{"formula": "PtIr₂", "sg": "P3̄m1", "case": "(0001) surface, 20.0 Å slab", "xc": "HSE", "theoretical band gap [eV]": 0.00}
{"formula": "Ta₂PtS₆", "sg": "C2/m", "case": "two-dimensional structure, 1L", "xc": "rev-vdW-DF2", "cleavage energy [J/m²]": 0.45}
{"formula": "AgLa₅Se₈", "sg": "I4̄", "xc": "r²SCAN", "lattice constant a [Å]": 9.033, "lattice constant c [Å]": 9.161}
{"formula": "Co3Ni", "sg": "I4/mmm", "case": "(100) surface, 3.5 Å film", "xc": "GGA-PBEsol", "surface energy [J/m²]": 2.85}
{"formula": "InBa₃Sb₂O₉", "sg": "P3̄m1", "case": "neutral V(Ba) center (site 1 of 2), pure-element reservoirs, 45-atom supercell", "xc": "GGA-PBEsol", "defect formation energy [eV]": 5.14}
{"formula": "AuNb₈", "sg": "I4/mmm", "case": "(110) surface, 13.7 Å slab", "xc": "GGA-PBEsol", "work function [eV]": 4.65}
{"formula": "W₃Nb", "sg": "P4₂/mmc", "case": "Ti(Nb) center, site fraction 1/8", "xc": "r²SCAN", "substitution energy [eV]": -0.10}
{"formula": "CsHg2GaSe4", "case": "(001) film, about 9 Å thick (on the ordered crystal's own axes), with Zn for the outermost Hg", "xc": "HSE", "ionization potential [eV]": 6.32}
{"formula": "Ti2TaCu6", "sg": "P6/mmm", "case": "(10-10) surface, 12.6 Å film", "xc": "DFT-LDA", "work function [eV]": 4.53}
{"formula": "RuBaO₄F", "sg": "C2/m", "xc": "HSE", "theoretical widest gap near the Fermi level [eV]": 1.623, "theoretical gap between filled and empty levels [eV]": 1.253, "largest spin moment on one atom [μB]": 0.529}
{"formula": "NbTeBr₃", "sg": "P2/c", "case": "neutral Cuᵢ center, calculated in a cell of 40 atoms", "xc": "r2SCAN+D3(BJ)", "largest shift of a host atom [Å]": 0.163}
{"formula": "Al₆CuNiPt₂", "sg": "Cm", "case": "(010) surface, 6.2 Å slab", "xc": "r2SCAN+rVV10", "remark": "doubtful", "density of states within about 0.2 eV of the Fermi level [states/eV per atom]": 0.391}